Calculated properties

body-centered cubic W₀.₉₁₇Ti₀.₀₈₃ random alloy midway through 1/2[11̄1] slip on the (110) plane, without solute segregation; DFT-r2SCAN (remark: rough); excess volume of the fault per unit area: 0.18 Å